DFT results

crystal	space group	case	method	ΔH_f [eV/atom]	experiment
PtY	Cmcm	-	DFT (r2SCAN)	-1.34	PtY (phase not stated): formation enthalpy = -208 kJ/mol (298 K, high temperature calorimetry)
AlSiZr	I41/amd	-	DFT (r2SCAN)	-0.56	-
Cu2GeS4Zr	Pm	-	DFT (PBE)	-0.73	-
MoPb2Ti2	P4/mmm	-	DFT (r2SCAN)	-0.08	-
cubic Ba2BiTaO6	Fm-3m	-	DFT (r2SCAN)	-2.76	-
BaI2OPb	C2/m	-	r²SCAN+rVV10	-1.77	-
Tl2CdSe2	P-4m2	-	r²SCAN+rVV10	-0.50	-
Mn8O21Sr8	P2/m	-	r²SCAN+U	-2.58	-
Na2ScBr4F	I4/m	-	r²SCAN+rVV10	-2.23	-
Hf	P6/mmm	-	DFT (r2SCAN)	0.03	-
Cu3Po2TaTe2	Cmm2	-	r²SCAN+D4	-0.17	-
Sb7Y8	Fm-3m	-	DFT (r2SCAN)	-1.25	-
NbS4Tl3	I-43m	-	r²SCAN+rVV10	-0.77	-
AgKO	I4/mmm	-	DFT (r2SCAN)	-0.89	-
AsBaPd	P213	-	DFT (r2SCAN)	-1.07	-
GeHfPbTe4	P21/m	-	DFT (r2SCAN)	-0.54	-
GdPt3	P63/mmc	-	DFT (r2SCAN)	-0.98	-
RaCuSi	P213	-	DFT (r2SCAN)	-0.23	-
CsI6K5O18	P1	spin-paired calculation	DFT (r2SCAN)	-1.03	-
Mg5Ni3Si4	Pm	-	DFT (LDA)	-0.34	-
zinc(II) selenide	P-3m1	-	r²SCAN+rVV10	-0.70	ZnSe (stilleite, F-43m): formation enthalpy = -163 kJ/mol
O2ScTeY	Cmcm	-	hybrid DFT (HSE06)	-3.03	-
AsNaRh2Zn	I4/mmm	-	r²SCAN+rVV10	-0.51	-
Ba2ScSbO6	Fm-3m	-	DFT (r2SCAN)	-2.96	-
P4Rb6S16Sr3	P-4	spin-paired calculation	r²SCAN+rVV10	-1.26	-
URuAl	P-62m	-	DFT (PBE)	-0.36	-
Ca2HgBr6	R-3	-	rev-vdW-DF2	-1.53	-
BaGeO9Si3	P-6c2	-	DFT (r2SCAN)	-2.87	-
Ac2MgO4	Cmce	-	DFT (r2SCAN)	-3.41	-
BaSr2TiO5	P4/mmm	-	DFT (r2SCAN)	-3.20	-
CeSiTi2	Cmcm	-	DFT (r2SCAN)	-0.44	-
Bi2CaCeO6	Cm	-	DFT (r2SCAN)	-2.37	-